| Formula | Functional | Energy change on exchange with a surface atom [eV] |
|---|---|---|
| a single V adatom on Au(100) | r²SCAN+rVV10 | -0.525 |